Computed values

According to HSE06, H_i near the pseudomorphic Si0.5Ge0.5/Si(001) interface (1.4 Å into the Si from interface 1, bonded to 2 Si at charge +1, bonded to 1 Si at charge -1) (remark: one site in one model; this method missed its lab check) has a transition level above valence band of Si0.5Ge0.5 (+1/-1) of 0.21 eV, a transition level below conduction band of Si0.5Ge0.5 (+1/-1) of 0.53 eV, a transition level above valence band of Si (+1/-1) of 0.72 eV and a transition level below conduction band of Si (+1/-1) of 0.41 eV. According to HSE06, an O vacancy near the SiO2/Si0.5Ge0.5(001) interface, Si0.5Ge0.5 coherently strained to Si (0.7 Å into the amorphous SiO2 from interface 2, at a site bonded to 2 Si) (remark: one site in one model; one charge is only metastable; this method missed its lab check) has a transition level above valence band of Si0.5Ge0.5 (+2/+1) of -0.44 eV, a transition level below conduction band of Si0.5Ge0.5 (+2/+1) of 1.18 eV, a transition level above valence band of amorphous SiO2 (+2/+1) of 4.18 eV, a transition level below conduction band of amorphous SiO2 (+2/+1) of 3.29 eV, a transition level above valence band of Si0.5Ge0.5 (+2/0) of -1.23 eV and a transition level below conduction band of Si0.5Ge0.5 (+2/0) of 1.97 eV.